Calculated properties

## 1T-chromium disulfide
rVV10 results
mass density: 3.634 g/cc
average distance from each atom to its closest neighbor: 2.370 Å
a: 3.372 Å
lattice constant c: 5.388 Å
average nearest-neighbor distance at the 3-coordinate S site: 2.370 Å

## ordered HfSe1.5Te0.5 (P21/m)
MACE-MPA-0+D3(BJ) (machine-learned potential) results
arithmetic mean of the Voigt and Reuss shear moduli: 24.42 GPa
Hill-averaged Young's modulus: 56.52 GPa
isotropic Poisson ratio (VRH): 0.157

## MoCr2Ge6 (C222), in the MoCr2Si6 lattice
HSE03 results
computed minimum direct band gap: 1.000 eV

## SnCd2Se2Te (Immm)
MACE-MPA-0 (machine-learned potential) results
B0: 46 GPa